First-principles data

We ran r2SCAN on Mg$_2$RhAl$_2$In [C2/m, no. 12] (remark: doubtful: the cell and its end members may not have kept one structure) and found that its E$_{mix}$ (ref. Mg$_2$RhAl$_3$ and Mg$_2$RhIn$_3$, both R-3m) is 24.82 meV per atom.